First-principles data

## the gas-phase dissociative electron attachment e⁻ + ZnH(NH2) → ZnH⁻ + NH2
ωB97M-V//ωB97X-D3(BJ) results
remark: not checked against measurements
thermodynamic threshold (T = 0 K): 2.80 eV

## SiFCH₃ on Si-terminated NbSi₂(101̄2)
rev-vdW-DF2 results
remark: this method missed its lab check
formation energy (gas-phase reference states: CH₄, SiH₄, HF, H₂): -1.49 eV

## one germanium atom incorporated on the scandium sublattice of Al₃Sc at 0.2 Å below the Al/Sc-terminated (111) face
rev-vdW-DF2 results
signed vertical distance of Ge above the clean slab's top atoms: 0.02 angstrom
Ge displacement from the ideal lattice site: 0.58 angstrom
shortest Ge–Al distance: 2.63 angstrom
partial charge on Ge from Bader analysis: -1.01 e
maximum relaxation distance of any host atom: 0.19 angstrom

## gas-phase reaction SiH3(NH2) → SiH3 + NH2
a collision-limit estimate on ωB97M-V//PBE0-D3(BJ) results
remark: not checked against measurements
common logarithm of an upper bound on the high-pressure-limit rate constant in s⁻¹ at 200 °C: -30.0
common logarithm of an upper bound on the high-pressure-limit rate constant in s⁻¹ at 300 °C: -21.7
common logarithm of an upper bound on the high-pressure-limit rate constant in s⁻¹ at 400 °C: -15.9

## an isolated pair of neutral Sb and Lu atoms, lowest electronic state found, relative to the separate atoms
scalar-relativistic CCSD(T) results
remark: not checked against measurements
interaction energy ΔE_int at 1.1 Å: 181.5 eV
interaction energy ΔE_int at 1.2 Å: 120.6 eV
interaction energy ΔE_int at 1.3 Å: 80.36 eV
interaction energy ΔE_int at 1.4 Å: 53.28 eV
interaction energy ΔE_int at 1.5 Å: 35.30 eV
interaction energy ΔE_int at 1.6 Å: 23.30 eV

## unmodified anatase TiO₂(101), reaction Ti* + SiF4(g) → [1 Si in Ti's place]* + TiF4(g) at a top Ti atom (originally bonded to 5 O), 1.55 nm² supercell
rev-vdW-DF2//r2SCAN+rVV10 results
remark: not checked against measurements
energy of reaction for the conversion: 1.02 eV

## gaseous BiMe2(NiPr2)
PBE0-D3(BJ) results
electric dipole moment: 0.52 D
highest occupied molecular orbital eigenvalue, ε_HOMO: -5.55 eV
computed frontier orbital energy gap: 5.29 eV
ZPE correction to the electronic energy: 697.4 kJ mol⁻¹
standard absolute molar entropy, 298 K: 530 J/(mol K)
harmonic wavenumber of the strongest infrared band: 1230 1/cm

## CHNCH on Si-terminated CoSi₂(111)
optB88-vdW//rev-vdW-DF2 results
remark: the same calculation in rev-vdW-DF2 missed its lab check
formation energy relative to CH₄(g), NH₃(g) and H₂(g): 3.34 eV

## SiF₄/Si(100)-(2×1) with OH and H on opposite ends of each dimer and every OH on the same side of the row, molecular adsorption, coverage 0.85 nm⁻²
RPBE-D3//r2SCAN+rVV10 results
remark: not checked against measurements
adsorption energy E_ads (negative = exothermic): -0.25 eV

## Ta₃N₅ (tantalum(V) nitride) (space group Cmcm), H incorporated on the N sublattice, site 8f (3 Ta, ⟨d⟩ = 2.01 Å), chemical potentials of the pure elements
HSE06 results
remark: not checked against measurements
defect formation energy at mid-gap: 0.23 eV
equilibrium charge state for a mid-gap Fermi level: 2 e
defect formation energy at the valence band maximum (q = +2): -2.04 eV

## adsorbed CF₂C(O)O on Cu(111)
r2SCAN+rVV10//rev-vdW-DF2 results
remark: the same calculation in rev-vdW-DF2 missed its lab check
formation energy (gas-phase reference states: H₂O, CH₄, HF, H₂): 4.96 eV

## gas-phase dissociation SbH2(iPr) → SbH2 + iPr
ωB97M-V//ωB97X-D3(BJ) results
remark: not checked against measurements
bond dissociation energy D_0: 2.10 eV